{"formula": "polar o-phase (Pca21) HfO2 containing uncompensated O vacancies at a site concentration of 1.56%", "case": "(001) epilayer, biaxial strain ε∥ = +2%, cell contents Hf32O63", "xc": "LDA", "remark": "not checked against measurements", "a-axis length [Å]": 5.285, "lattice constant b [Å]": 5.076, "unit-cell dimension along the c axis [Å]": 4.922}